{"formula": "monoclinic HfO2", "case": "Ba-on-Hf substitution complexed with a Nb-on-Hf substitution, charge -2, spin 1/2, about C1 symmetry, nucleus: Hf with 7 O at 2.05 to 2.25 Å, 3.49 Å from the atom with the most spin", "xc": "HSE06", "remark": "hardly checked against measurements for such a metal; the isotropic part lacks core polarization", "A_iso(¹⁷⁷Hf) [MHz]": 7.29, "¹⁷⁷Hf dipolar HFC A_dip (A∥ = A_iso + 2A_dip) [MHz]": 0.30}